DFT results

compound & space group & case & theory & remark & formation energy [eV] \\
\hline
Ge$_{4}$Si$_{11}$C & Pm & neutral Si vacancy (site 3 of 11), 32-atom cell, chemical potentials of the pure elements & r2SCAN & - & 2.92 \\
Sn$_{2}$Te$_{3}$ & R$\bar{3}$m & neutral interstitial B, 35-atom supercell, Sn-rich conditions & HSE06 & doubtful: it includes the strain energy of another functional's geometry & 1.36 \\
Sr$_{10}$Si$_{10}$O & C2/m & neutral interstitial N, 42-atom cell, chemical potentials of the pure elements & PET-MAD-S 1.6 (machine-learned potential) & - & -1.13 \\
FeNiSb$_{6}$ & C2/m & neutral Sb vacancy (site 3 of 4), 32-atom cell, chemical potentials of the pure elements & r2SCAN & - & 2.80 \\
V$_{15}$Pt & Pm$\bar{3}$m & neutral interstitial H, 32-atom supercell, V-rich conditions & PBEsol & - & -0.41 \\
Lu$_{5}$Si$_{3}$ & P6$_{3}$/mcm & neutral Si vacancy, 32-atom supercell, Lu-rich conditions & r2SCAN & - & 1.22 \\
CsLiCdO2 & C2/m & neutral Cd vacancy, 30-atom cell, from the pure elements & PBEsol & - & 3.87 \\
Nb12Al3Sn & Pmmm & neutral Al vacancy (site 1 of 2), 32-atom cell, from the pure elements & r²SCAN+SOC & doubtful: it includes the strain energy of another functional's geometry & 4.12 \\
Tl$_{2}$O & R$\bar{3}$m & neutral interstitial Cu, 24-atom supercell, O-rich conditions & rVV10 & doubtful & 0.95 \\
Ti2TaMo3 & P3m1 & neutral Mo vacancy (next to 3 Mo, 3 Ta and 2 Ti), 36-atom cell, from the pure elements & r2SCAN & - & 3.23 \\
Rh$_{7}$Co & Fm$\bar{3}$m & neutral Co vacancy, 32-atom supercell, Rh-rich conditions & MACE-MPA-0 (machine-learned potential) & not the ground state & 1.76 \\
HfAlC$_{2}$ & P4/mmm & neutral Hf vacancy, 32-atom cell, chemical potentials of the pure elements & MS-PBEl & doubtful: it includes the strain energy of another functional's geometry & 8.26 \\